Calculated properties

We ran r2SCAN on RbTl3Ta2S2Br10 [#25] and found that its formation enthalpy is -1.26 eV atom⁻¹.